Crystal	Case	Method	Remark	Magnetic moment at the Co solute site [μB]
Co substituting for Ni at the Σ9 (221)[1-10] symmetric tilt grain boundary in CsCl-type NiAl	4.06 solute atoms per nm²	DFT-r2SCAN	a lower structure may exist; the solute's site lies off the boundary plane; the functionals differ on the solute's moment	0.55